## monoclinic LaYW2C3 (lanthanum yttrium tungsten carbide) (Cm, no. 8)
DFT (r2SCAN) results
number of 5d electrons per lanthanum atom in filled states: 2.2
number of 4f electrons per lanthanum atom in filled states: 0.2
occupied La 4f band center relative to the Fermi level: -2.10 eV
number of 4d electrons per yttrium atom in filled states: 2.0
number of 5d electrons per tungsten atom in filled states: 4.7
occupied W 5d band center relative to the Fermi level: -3.20 eV

## orthorhombic HgPaCl4 (mercury protactinium chloride) (Imma, no. 74)
r2SCAN+rVV10 results
spin splitting between the valence band edges: 0.43 eV
spin splitting between the conduction band edges: 0.49 eV

## monoclinic ZnNiF5 (zinc nickel fluoride) (C2/c, no. 15)
hybrid DFT (HSE06) results
maximum absolute local magnetic moment on Ni (atomic-sphere integration): 0.88 Bohr magnetons

## trigonal AgRhTeO6 (P-31c, no. 163)
DFT (r2SCAN) results
abs(m_spin) on Rh (SOC): 0.47 Bohr magnetons